tetragonal Zn₂GeSe₄ (space group I4̄), (001) surface plane by r2SCAN+rVV10 → surface formation energy 0.64 J m⁻²